Relaxed structures from a DFT study of the reaction Ti(NMe2)3* → Ti(NMe2)2* + NMe2* (further dissociation; following Ti(NMe2)4 → Ti(NMe2)3* + NMe2*; the grafted Ti is bonded to four W of the surface) on bare W(110)

They can include metastable forms and reference structures, such as a clean host or a free molecule. Learned potentials proposed many of the starting structures, and made any amorphous part.

A slab (C8H24N4TiW64), relaxed in r2SCAN+rVV10 with the first 32 atoms held:
101
Lattice="10.9511 0 0 -3.6504 10.3248 0 0 0 25" pbc="T T F"
W 0.913 1.291 6
W 3.65 1.291 6
W 6.388 1.291 6
W 9.126 1.291 6
W 0 3.872 6
W 2.738 3.872 6
W 5.476 3.872 6
W 8.213 3.872 6
W -0.913 6.453 6
W 1.825 6.453 6
W 4.563 6.453 6
W 7.301 6.453 6
W -1.825 9.034 6
W 0.913 9.034 6
W 3.65 9.034 6
W 6.388 9.034 6
W 0 0 8.235
W 2.738 0 8.235
W 5.476 0 8.235
W 8.213 0 8.235
W -0.913 2.581 8.235
W 1.825 2.581 8.235
W 4.563 2.581 8.235
W 7.301 2.581 8.235
W -1.825 5.162 8.235
W 0.913 5.162 8.235
W 3.65 5.162 8.235
W 6.388 5.162 8.235
W -2.738 7.744 8.235
W 0 7.744 8.235
W 2.738 7.744 8.235
W 5.476 7.744 8.235
W 0.889 1.295 10.479
W 3.644 1.298 10.485
W 6.377 1.297 10.474
W 9.124 1.289 10.473
W -0.007 3.867 10.494
W 2.743 3.862 10.476
W 5.481 3.865 10.452
W 8.222 3.869 10.489
W -0.917 6.46 10.469
W 1.823 6.453 10.462
W 4.562 6.452 10.47
W 7.299 6.459 10.481
W -1.818 9.042 10.453
W 0.919 9.035 10.461
W 3.664 9.022 10.488
W 6.392 9.035 10.476
W 8.206 0.019 12.613
W 10.928 0.033 12.628
W 7.253 2.576 12.625
W 0.936 5.183 12.597
W 3.654 5.201 12.598
W 6.369 5.153 12.637
W -2.717 7.743 12.641
W 0.005 7.718 12.633
W 2.719 7.761 12.628
W -0.921 10.276 12.582
W 1.82 10.298 12.629
W -0.857 2.617 12.722
W 1.849 2.609 12.723
W 4.543 2.554 12.709
W 9.07 5.145 12.785
W 5.481 7.765 12.824
N 3.2 2.552 14.471
N 9.573 3.788 14.487
H 3.162 0.429 14.817
H 7.633 2.877 14.794
H 3.128 4.656 14.819
Ti 7.237 6.632 14.801
H 0.499 4.729 14.897
N 5.576 7.865 14.99
H 6.758 9.609 15.222
C 8.532 3.207 15.346
C 3.188 1.383 15.367
C 3.285 3.713 15.368
C -0.327 4.223 15.419
H 4.489 6.131 15.487
H 5.024 9.837 15.552
H 3.573 7.635 15.659
C 5.871 9.141 15.657
C 4.561 7.173 15.797
H 8.924 2.333 15.882
H 4.261 3.748 15.868
H 4.099 1.349 15.979
H 2.311 1.415 16.025
H 0.104 3.364 15.952
H 2.496 3.684 16.132
H 8.165 3.948 16.067
H -0.743 4.936 16.142
H -1.384 7.946 16.107
N 8.038 6.591 16.567
H 6.059 8.976 16.727
H 4.82 7.218 16.863
C -1.808 7.433 16.974
H 6.604 5.273 17.352
H -1.003 6.849 17.448
C 7.454 5.882 17.681
H -2.127 8.193 17.705
H 8.177 5.204 18.163
H 7.089 6.571 18.459

A slab (C8H24N4TiW64), relaxed in r2SCAN+rVV10 with the first 32 atoms held:
101
Lattice="10.9511 0 0 -3.6504 10.3248 0 0 0 25" pbc="T T F"
W 0.913 1.291 6
W 3.65 1.291 6
W 6.388 1.291 6
W 9.126 1.291 6
W 0 3.872 6
W 2.738 3.872 6
W 5.476 3.872 6
W 8.213 3.872 6
W -0.913 6.453 6
W 1.825 6.453 6
W 4.563 6.453 6
W 7.301 6.453 6
W -1.825 9.034 6
W 0.913 9.034 6
W 3.65 9.034 6
W 6.388 9.034 6
W 0 0 8.235
W 2.738 0 8.235
W 5.476 0 8.235
W 8.213 0 8.235
W -0.913 2.581 8.235
W 1.825 2.581 8.235
W 4.563 2.581 8.235
W 7.301 2.581 8.235
W -1.825 5.162 8.235
W 0.913 5.162 8.235
W 3.65 5.162 8.235
W 6.388 5.162 8.235
W -2.738 7.744 8.235
W 0 7.744 8.235
W 2.738 7.744 8.235
W 5.476 7.744 8.235
W 0.915 1.283 10.477
W 3.635 1.302 10.506
W 6.382 1.3 10.478
W 9.127 1.292 10.473
W -0.011 3.87 10.495
W 2.734 3.864 10.481
W 5.464 3.855 10.452
W 8.207 3.864 10.476
W -0.91 6.443 10.461
W 7.299 6.449 10.462
W 1.808 6.459 10.463
W 4.563 6.455 10.465
W -1.798 9.044 10.461
W 0.911 9.041 10.469
W 3.67 9.023 10.477
W 6.391 9.033 10.462
W 0 0.007 12.62
W 5.5 0.015 12.611
W 8.228 0.014 12.617
W -0.884 2.575 12.634
W 7.295 2.579 12.64
W 6.364 5.132 12.603
W 0.886 5.196 12.613
W 3.631 5.215 12.592
W 8.206 7.733 12.562
W 2.75 7.762 12.602
W 1.844 2.598 12.736
W 4.549 2.585 12.714
W 0.027 7.757 12.712
W -0.917 10.255 12.706
W 9.109 5.127 12.825
W 5.498 7.762 12.836
N 3.185 2.839 14.469
N -0.291 8.991 14.527
H 3.145 5.017 14.632
Ti 7.327 6.449 14.625
H 1.739 9.751 14.75
H 3.141 0.827 15.047
N 8.952 5.151 15.037
N 5.762 7.803 15.039
H -2.247 8.429 15.056
H 6.805 9.646 15.149
C 3.222 4.084 15.232
H -0.245 6.305 15.277
C 0.932 9.242 15.312
H 7.361 3.773 15.352
C 3.183 1.805 15.51
C -1.329 8.771 15.549
H 8.973 3.1 15.623
H 4.752 6.043 15.585
C 8.356 4.003 15.748
H 1.369 8.301 15.67
C 6.03 9.093 15.684
H 5.126 9.72 15.701
H 4.138 4.133 15.833
H -0.092 4.611 15.76
C -0.767 5.48 15.762
H 3.789 7.506 15.795
H 2.35 4.161 15.898
C 4.802 7.086 15.888
H 4.091 1.869 16.126
H -1.567 9.7 16.083
H 2.307 1.926 16.162
H 0.722 9.878 16.181
H -1.002 8.032 16.288
H 6.363 8.948 16.725
H 8.276 4.216 16.825
H -0.979 5.74 16.811
H 5.098 7.142 16.947

A slab (C8H24N4TiW64), relaxed in r2SCAN+rVV10 with the first 32 atoms held:
101
Lattice="10.9511 0 0 -3.6504 10.3248 0 0 0 25" pbc="T T F"
W 0.913 1.291 6
W 3.65 1.291 6
W 6.388 1.291 6
W 9.126 1.291 6
W 0 3.872 6
W 2.738 3.872 6
W 5.476 3.872 6
W 8.213 3.872 6
W -0.913 6.453 6
W 1.825 6.453 6
W 4.563 6.453 6
W 7.301 6.453 6
W -1.825 9.034 6
W 0.913 9.034 6
W 3.65 9.034 6
W 6.388 9.034 6
W 0 0 8.235
W 2.738 0 8.235
W 5.476 0 8.235
W 8.213 0 8.235
W -0.913 2.581 8.235
W 1.825 2.581 8.235
W 4.563 2.581 8.235
W 7.301 2.581 8.235
W -1.825 5.162 8.235
W 0.913 5.162 8.235
W 3.65 5.162 8.235
W 6.388 5.162 8.235
W -2.738 7.744 8.235
W 0 7.744 8.235
W 2.738 7.744 8.235
W 5.476 7.744 8.235
W -1.824 9.04 10.449
W 0.906 1.296 10.469
W 3.642 1.3 10.485
W 6.393 1.296 10.485
W 9.122 1.299 10.47
W -0.007 3.874 10.491
W 2.745 3.861 10.486
W 5.479 3.862 10.458
W 8.207 3.869 10.472
W 1.826 6.448 10.46
W 4.57 6.448 10.477
W 7.304 6.447 10.483
W -0.913 6.455 10.466
W 0.917 9.033 10.452
W 3.665 9.028 10.488
W 6.377 9.037 10.491
W 0.014 0.024 12.612
W -0.895 2.569 12.618
W 7.293 2.553 12.637
W 0.936 5.159 12.62
W 3.655 5.207 12.607
W 6.379 5.151 12.648
W 0.004 7.726 12.616
W 2.711 7.745 12.603
W -2.717 7.759 12.641
W -0.911 10.276 12.585
W 1.811 10.306 12.618
W 1.848 2.615 12.728
W 4.55 2.551 12.721
W 4.527 10.29 12.721
W -1.812 5.146 12.808
W 5.546 7.758 12.793
N 3.193 2.542 14.475
N 4.965 9.096 14.487
H 3.116 0.414 14.8
Ti 7.467 6.347 14.807
H 3.057 8.146 14.817
H 3.298 4.652 14.871
H 6.891 9.967 14.873
N -1.799 5.138 14.97
H 7.927 3.447 15.333
H -0.563 6.824 15.316
C 3.142 1.365 15.357
C 3.238 3.688 15.398
C 3.876 8.644 15.366
C 5.96 9.693 15.395
H 0.247 5.258 15.512
H 9.664 3.167 15.57
C 8.849 3.898 15.704
C -0.697 5.803 15.68
H 9.203 0.273 15.862
H 3.415 9.488 15.896
H 4.039 1.309 15.989
H 2.25 1.402 15.995
H 2.333 3.729 16.018
H 4.116 3.608 16.051
H 4.259 7.917 16.092
H 6.251 8.97 16.163
H 5.36 5.395 16.674
N 7.003 6.687 16.661
H 8.74 4.108 16.776
H -0.892 5.827 16.76
H -2.387 8.056 16.957
C 5.957 5.989 17.37
C 7.801 7.519 17.531
H 5.277 6.688 17.883
H 6.361 5.31 18.138
H 7.191 8.273 18.054
H 8.314 6.927 18.306

A slab (C8H24N4TiW64), relaxed in r2SCAN+rVV10 with the first 32 atoms held:
101
Lattice="10.9511 0 0 -3.6504 10.3248 0 0 0 25" pbc="T T F"
W 0.913 1.291 6
W 3.65 1.291 6
W 6.388 1.291 6
W 9.126 1.291 6
W 0 3.872 6
W 2.738 3.872 6
W 5.476 3.872 6
W 8.213 3.872 6
W -0.913 6.453 6
W 1.825 6.453 6
W 4.563 6.453 6
W 7.301 6.453 6
W -1.825 9.034 6
W 0.913 9.034 6
W 3.65 9.034 6
W 6.388 9.034 6
W 0 0 8.235
W 2.738 0 8.235
W 5.476 0 8.235
W 8.213 0 8.235
W -0.913 2.581 8.235
W 1.825 2.581 8.235
W 4.563 2.581 8.235
W 7.301 2.581 8.235
W -1.825 5.162 8.235
W 0.913 5.162 8.235
W 3.65 5.162 8.235
W 6.388 5.162 8.235
W -2.738 7.744 8.235
W 0 7.744 8.235
W 2.738 7.744 8.235
W 5.476 7.744 8.235
W 0.89 1.295 10.479
W 3.644 1.298 10.484
W 6.377 1.297 10.474
W 9.124 1.29 10.472
W -0.007 3.867 10.494
W 2.743 3.862 10.476
W 5.481 3.865 10.453
W 8.222 3.869 10.488
W -0.917 6.461 10.469
W 1.822 6.454 10.463
W 4.562 6.452 10.471
W 7.299 6.458 10.481
W -1.818 9.042 10.453
W 0.919 9.034 10.462
W 3.664 9.021 10.488
W 6.392 9.035 10.476
W 8.207 0.018 12.613
W 10.928 0.033 12.628
W 7.253 2.575 12.625
W 0.937 5.183 12.597
W 3.654 5.202 12.598
W 6.369 5.151 12.637
W -2.717 7.744 12.638
W 0.003 7.717 12.635
W 2.718 7.761 12.629
W -0.921 10.276 12.582
W 1.82 10.297 12.629
W -0.858 2.616 12.722
W 1.848 2.609 12.722
W 4.543 2.555 12.709
W 9.071 5.145 12.785
W 5.483 7.765 12.825
N 3.198 2.544 14.47
N 9.566 3.782 14.487
H 3.168 0.419 14.805
H 7.618 2.884 14.786
H 3.122 4.645 14.828
Ti 7.244 6.632 14.802
H 0.493 4.714 14.907
N 5.577 7.86 14.991
H 6.765 9.599 15.229
C 8.522 3.198 15.34
C 3.185 1.371 15.359
C 3.278 3.701 15.373
C -0.335 4.211 15.425
H 4.463 6.138 15.475
H 5.031 9.835 15.55
H 3.57 7.656 15.659
C 5.875 9.135 15.66
C 4.551 7.176 15.793
H 8.908 2.316 15.865
H 4.252 3.733 15.878
H 4.093 1.336 15.976
H 2.303 1.393 16.012
H 0.09 3.348 15.957
H 2.486 3.666 16.134
H 8.161 3.934 16.069
H -0.752 4.921 16.149
H -1.352 7.907 16.151
N 8.033 6.582 16.573
H 6.055 8.97 16.731
H 4.811 7.209 16.859
C -1.803 7.397 17.005
H 6.568 5.279 17.328
H -1.02 6.791 17.49
C 7.425 5.87 17.672
H -2.119 8.158 17.736
H 8.131 5.173 18.153
H 7.063 6.555 18.455
